Computed values

Task: estimate the ωB97M-V//r2SCAN+rVV10 result for the reaction O-H* + Ta(NMe2)5 → O-Ta(NMe2)4* + HNMe2 (first ligand exchange) on alpha-cristobalite SiO2 (101) surface, single silanol coverage 4.9 /nm² (cell cross-section 1.63 nm² parallel to the surface) (remark: r2SCAN+rVV10 missed its lab check on barriers; a lower path may exist; the saddle may be that of another motion).
Answer: energy barrier from a local minimum to a saddle point, largest along the path 0.13 eV

Task: estimate the RPBE//r2SCAN+rVV10 result for the reaction Ge-H* + Ti(OiPr)4 → Ge-Ti(OiPr)3* + iPrOH (ligand exchange on a hydrogen-ended surface) on Ge(100)-(2×1), with one H on each dimer atom (1.28 nm² cell) (remark: not checked against measurements; crowded by its periodic images; the saddle may be that of another motion).
Answer: activation barrier from the adsorbed state 0.78 eV, transition-state energy relative to the separated reactants 1.28 eV and energy barrier of the reverse surface reaction, from adsorbed products -0.09 eV

Task: estimate the RPBE//r2SCAN+rVV10 result for the etch step H2O2(g) → H2O (near the surface, with no covalent bond to it) + O (on the site's neighbour Si and a further Si), with the surface's Si-Si parted (the first reaction of H2O2 near the C-Si back bond of (*Si)2(*SiH)CH; C in place of the reacting Si atom) on (100) silicon with a 2×1 dimer reconstruction and every dimer atom singly H-terminated (computational cell spanning 1.18 nm² in the surface plane) (remark: r2SCAN+rVV10 missed its lab check on barriers; another bond may react more easily).
Answer: energy barrier from the adsorbed reactants to the transition state 0.57 eV, transition-state energy relative to the separated reactants 0.65 eV, reverse barrier 5.25 eV and overall barrier height (largest energy of any state relative to any preceding state) 0.65 eV

Q: What does r2SCAN+rVV10 give for the etch step (*N)2(*NH)Si(NH2) + H2O(g) → (*N)2(*NH)Si(OH) + NH3(g) (H2O replacing NH2) on amorphous Si3N4 with 4.3 NH2 and 4.3 NH per nm² (at the Si that starts bonded to N at 1.71, N at 1.71, N at 1.81 and N at 1.85 Å, whose 1.71 Å bond breaks, 1.16 nm² cell) (remark: this method missed its lab check on barriers; its edge-sharing tetrahedra may be unusually reactive; one patch of a glass that a learned potential made; one site of one small amorphous model; other bonds change too; the surface is metastable, as it has a lower form)?
A: The energy barrier from the adsorbed reactants to the transition state is 1.63 eV.